DFT results

LaSnOSe2 in P4/nmm by r2SCAN+rVV10 -> first-neighbor distance r(La–O) 2.37 Å, first-neighbor distance r(Sn–Se) 2.54 Å
KCoNpN3 in P-1 by DFT-r2SCAN -> first-neighbor distance r(Co–N) 1.84 Å, first-neighbor distance r(Np–N) 2.01 Å, first-neighbor distance r(K–N) 2.95 Å